DFT results

| compound | symmetry | method | mean-field critical temperature [K] | paramagnetic Curie–Weiss temperature [K] | spin-wave bandwidth [meV] |
|---|---|---|---|---|---|
| TlNi(SO4)2 | C2/m | DFT (r2SCAN) | 101 | 101 | 79 |